Calculated properties

* Li2TiBr6 [P-31m]: r2SCAN+rVV10 ρ 4.13 g/cm³, formation energy with respect to competing phases 56 meV/atom, atomisation energy per atom 3.35 eV atom⁻¹
* GaCsH4 [P2_13]: r2SCAN ρ 2.91 g/cm³, atomisation energy per atom 2.40 eV atom⁻¹
* In2La6C [Fm-3m]: r2SCAN ρ 6.45 g/cm³, formation energy with respect to competing phases 4 meV/atom, electronic density of states at the Fermi level N(E_F) 0.58 per eV per atom
* AuBe [P213]: r2SCAN ρ 13.29 g/cm³, formation energy with respect to competing phases -10 meV/atom, atomisation energy per atom 3.74 eV atom⁻¹, electronic density of states at the Fermi level N(E_F) 0.27 per eV per atom
* Au2Li [Immm]: r2SCAN ρ 13.66 g/cm³, atomisation energy per atom 3.21 eV atom⁻¹, electronic density of states at the Fermi level N(E_F) 0.25 per eV per atom
* LuLa3Sb2 [P-4m2]: r2SCAN ρ 7.17 g/cm³, formation energy with respect to competing phases 77 meV/atom, atomisation energy per atom 4.51 eV atom⁻¹, electronic density of states at the Fermi level N(E_F) 0.85 per eV per atom
* Ba2MoO5 [Pna21]: r2SCAN ρ 6.04 g/cm³, formation energy with respect to competing phases -35 meV/atom, atomisation energy per atom 5.81 eV atom⁻¹
* AlTcSc2 [P4/mmm]: r2SCAN ρ 4.95 g/cm³, atomisation energy per atom 4.83 eV atom⁻¹, electronic density of states at the Fermi level N(E_F) 0.746 per eV per atom